Calculated properties

We ran PBE on a P_Cl (q = 0) center in orthorhombic ClFeP [Pmn21] (24 atoms per supercell) and found that its average outward movement of the atoms coordinating the defect site is -0.196 Å and its maximum displacement of a host atom from its unrelaxed position is 0.373 Å.
We ran PBE on a v_Ga (q = 0) center in rocksalt GaN [Fm-3m] (32 atoms per supercell) and found that its average outward movement of the atoms coordinating the defect site is 0.138 Å and its maximum displacement of a host atom from its unrelaxed position is 0.138 Å.